First-principles data

lithium- and gallium-codoped wurtzite ZnO, with 4.17% and 4.17% of cation sites occupied, respectively, 0 GPa, Zn₄₄Li₂Ga₂O₄₈ quasirandom supercell, single configuration, one polar domain by LDA (remark: the same calculation in r2SCAN+rVV10 missed its lab check) -> 33 component of the piezoelectric strain tensor d 11.8 pm/V, 31 component of the piezoelectric strain tensor d -5.9 pm/V, 15 component of the piezoelectric strain tensor d -13.7 pm/V, effective piezoelectric coefficient d33,f of a clamped film along c 5.74 pm/V
w-Al₀.₆₇Sc₀.₃₃N:Y with Y at 2.08% of cation sites, 0 GPa, Al₃₁Sc₁₆YN₄₈ quasirandom supercell, single configuration, one polar domain by r2SCAN+rVV10 (remark: this method missed its lab check) -> 33 component of the piezoelectric strain tensor d 24.1 pm/V, 31 component of the piezoelectric strain tensor d -8.8 pm/V, 15 component of the piezoelectric strain tensor d -2.5 pm/V, effective piezoelectric coefficient d33,f of a clamped film along c 12.55 pm/V
C-doped polar orthorhombic Hf₀.₅Zr₀.₅O₂ (Pca2₁) with C on 6.25% of cation sites, stress-free, one Hf₁₅Zr₁₅C₂O₆₄ SQS, monodomain, 1 = long axis, 3 = polarization direction with fluorite as the nonpolar reference by LDA (remark: not checked against measurements) -> 33 component of the piezoelectric strain tensor d -1.2 pm/V, 31 component of the piezoelectric strain tensor d -1.2 pm/V, 32 component of the piezoelectric strain tensor d -1.9 pm/V, 15 component of the piezoelectric strain tensor d -1.4 pm/V, 24 component of the piezoelectric strain tensor d 7.4 pm/V, effective piezoelectric coefficient d33,f of a clamped film along c -2.31 pm/V
wurtzite Al0.75Sc0.25N with Be on 4.17% of the cation sites and O on 4.17% of the anion sites, stress-free, one quasi-random Al34Sc12Be2N46O2 cell, single domain by r2SCAN+rVV10 (remark: this method missed its lab check) -> 33 component of the piezoelectric strain tensor d 15.6 pm/V, 31 component of the piezoelectric strain tensor d -5.8 pm/V, 15 component of the piezoelectric strain tensor d -2.4 pm/V, effective piezoelectric coefficient d33,f of a clamped film along c 9.57 pm/V